DFT results

compound	system	functional	remark	infrared intensity (per cell, field normal to the surface) [km/mol]
hydroxylated (101) face of α-cristobalite SiO$_{2}$ with 4.9 OH nm⁻² present as single silanols	band of the bend of OH bonded to Si (mixed with the Si-O stretch of OH bonded to Si; motion of the slab's own bonds; the lower in wavenumber of 2 such; one mode per cell) at the reacting site after the step O-HfBr3* + H2O → O-HfBr2(OH)* + HBr (earlier: HfBr4 binds at O-H and loses Br as HBr), slab model with a cell area of 1.6 nm²	r2SCAN+rVV10	not checked against measurements; the product may have lower forms	19
β-Si3N4(0001) with 6.0 NH2 and 6.0 NH per nm²	band of the antisymmetric C-H stretch of CH3 bonded to C (4 modes per cell) at the reacting site after the step Ru(dmbd)(CO)3 → Ru(dmbd)(CO)2* + CO (dmbd = 2,3-dimethylbutadiene), 1.5 nm² cell	PBEsol	not checked against measurements; the product may have lower forms	7.6
Si(110) covered with hydrogen except at the reacting site	band of the bend of SiH bonded to three Si (8 modes per cell) beside the reacting site before the step GaCl3(g) → GaCl2* + Cl* (at two bonded surface atoms (bare Si and bare Si)), slab model with a cell area of 1.3 nm²	rev-vdW-DF2	not checked against measurements	4.6